LaYIr$_2$As$_2$ (space group Imm2), periodic 1/1 multilayer by DFT-PBEsol => density of states within about 0.4 eV of the Fermi level 0.557 states/eV per atom